DFT results

reaction Cu(hfac)(vtms)* → Cu(vtms)* + hfac* on Al-terminated θ-CuAl2(001) precovered with 15.9 Al per nm², 1.83 nm² cell, hfac: hexafluoroacetylacetonate, vtms: vinyltrimethylsilane, SiC5H12 / harmonic transition-state theory on r²SCAN+rVV10//rev-vdW-DF2 (remark: the same calculation in rev-vdW-DF2 missed its lab check on clean surfaces' barriers; the surface itself rearranges; a bond is so stretched that an adsorbate may be little more than its pieces; an adsorbed state may be short-lived; it may split as it lands; the saddle has no imaginary mode on a rigid slab; may be too fast, as any rise to the separated fragments isn't counted) / log10 k_f(200 °C) in s⁻¹: 12.4 / log10 k_f(300 °C) in s⁻¹: 12.4 / log10 k_f(400 °C) in s⁻¹: 12.4
reactant complex of the gas-phase abstraction Mo((CH3)3CN)2(N(CH3)2)2 + H → Mo(CH3C(CH2)(CH3)N)((CH3)3CN)(N(CH3)2)2 + H2, 2S+1 = 2 / r²SCAN-D4//ωB97X-D3(BJ) (remark: not checked against measurements) / 298 K enthalpy referenced to the isolated reactants: -58.0 kJ/mol
Bi-doped 3C-SiC (F-43m) with 6.25% of the Si sites substituted (3.0×10²¹ cm⁻³), periodically repeated neutral dopants, lattice constants fixed at the undoped r2SCAN values, no SOC / LAK on r²SCAN geometries (remark: the same calculation in HSE06 missed its lab check) / theoretical carrier-induced bandgap shift at matched electron density (undoped host, uniform neutralising background): -0.103 eV / optical mass m_opt with the donors replaced by host atoms and jellium at the same free-electron count: 0.414 mₑ / unscreened ω_p of the jellium-compensated pristine host at equal electron concentration: 3.17 eV
gaseous Mg(NEt2)(OH)⁻, doublet, anion of: (diethylamido)(hydroxo)magnesium / ωB97X-D3(BJ) / magnesium–nitrogen distance: 1.978 Å / magnesium–oxygen distance: 1.884 Å / N–Mg–O angle: 125 °
surface-fluorinated monoclinic HfO2(001) bearing 7.6 bridging fluorine atoms per square nanometer, surface Hf atom (bonded to 4 O and 2 F, and to F of the adsorbate; 0.9 Å below the adsorbate-free surface's top heavy atom) beside reacted HF (split into F (on Hf) and H (on O)), θ = 0.95 nm⁻² / HSE06 ΔSCF on r²SCAN+rVV10 geometries (remark: its lab check passed, but had no case like this; one of several forms of this termination; the surface is metastable, as it has a lower form; other products may be lower; less sure for a transition metal in a compound) / XPS chemical shift of Hf 4f7/2 from the substrate component: 0.53 eV
gas-phase reaction SnMe4 → SnMe3 + Me / a collision-limit estimate on ωB97M(2)//PBE0-D3(BJ) (remark: not checked against measurements) / log10 of an upper bound on the high-pressure rate constant in s⁻¹ at 200 °C: -14.2 / log10 of an upper bound on the high-pressure rate constant in s⁻¹ at 300 °C: -8.4 / log10 of an upper bound on the high-pressure rate constant in s⁻¹ at 400 °C: -4.4
gas-phase reaction HfCpCl3 + Si(OH)(NH2)3 → Hf(OSi(NH2)3)CpCl2 + HCl, second reactant: a molecular model of a silanol on nitride; surface modeled: silicon nitride / r²SCAN-D4//ωB97X-D3(BJ) (remark: not checked against measurements; the saddle lies below the separated products; another of the model's groups binds in the highest saddle, which may lie too low) / 298 K activation enthalpy for the singlet channel measured from the separated-reactant asymptote: -34.8 kJ/mol
amorphous Ga2O3, Ga atom (neighbours O at 1.89, 1.90, 1.98, 2.02, 2.08 and 2.11 Å; nearest metal Ga at 2.94 Å; 4.27 Å from the defect) at an O vacancy (charge +1; the missing O was bonded to 4 Ga; nearest metals Ga at 1.7 Å, Ga at 2.1 Å, Ga at 2.2 Å, Ga at 2.3 Å and Ga at 3.3 Å) / DFT-r2SCAN (remark: a learned potential made the glass; this form is never the stable one in HSE06) / l = 0 component of the spin population in the atom's PAW augmentation sphere: 0.003 electrons / p-electron spin moment of the atom within its PAW sphere: 0.003 electrons / d spin density integrated over the atom's PAW sphere: 0.002 electrons
amorphous HfOF2, reaction HfBr* + 3 F* → Hf vacancy + HfF3Br(g) at a top Hf atom (originally bonded to 6 F), surface unit cell of 1.39 nm² / RPBE//r²SCAN+rVV10 (remark: not checked against measurements; one site of one small amorphous model) / desorption energy (E_des) of the etch product: 0.65 eV
α-Al2O3 (R-3c, #167), complex formed by C replacing Al and C replacing Al, charge +2, Ci symmetry, local vibrational mode: the highest of 6, shared by the defect's C and C / DFT-r2SCAN (remark: its lab check passed, but had no case like this) / ¹²C→¹³C isotope shift of the harmonic frequency with both defect C atoms substituted: -41.9 cm-1
a Si dangling bond (backed by two Si and one O) with added H near the interface of HfO2 on Si(001), 0.5 Å into the Si from interface 1, the upper (001) face of Si against HfO2 / HISS (remark: one site in one model; a lower structure may be missing; the same calculation in HSE06 missed its lab check) / ΔE_pass (molecular H2 reference, E_F at Si midgap, negative if exothermic): -1.41 eV
clean TiN(100), reaction [C6H5N]H* + Ru(EtCp)(dmpd) → [C6H5N]Ru(EtCp)* + Hdmpd (Ru(EtCp)(dmpd) = (2,4-dimethylpentadienyl)(ethylcyclopentadienyl)ruthenium) at a full inhibitor layer of aniline (bound by aniline → C6H6N* + ½ H2; 4.5 per nm²), 1.78 nm² surface unit cell / rev-vdW-DF2//r²SCAN+rVV10 (remark: not checked against measurements; from a constrained structure, not a true saddle; its electronic state is in doubt) / activation energy from the adsorbed state: 7.33 eV